First-principles data

compound, system, theory, Fe 3d share of the orbital emptied by vertical ionization [%], C 2p share of the orbital emptied by vertical ionization [%], O 2p share of the orbital emptied by vertical ionization [%], root-mean-square radius of the orbital emptied by vertical ionization [Å]
gaseous Fe(CO)3(OH2), name: aquatricarbonyliron, ωB97M-V//ωB97X-D3(BJ), 59, 20, 16, 1.6